{"compound": "Al3PAs2", "space_group": "P63mc", "method": "sX-LDA", "calculated minimum direct band gap [eV]": 2.221}
{"compound": "ordered Ga0.5Al0.5Sb", "space_group": "Pmm2", "method": "DD-r2SCANH", "calculated minimum direct band gap [eV]": 1.415}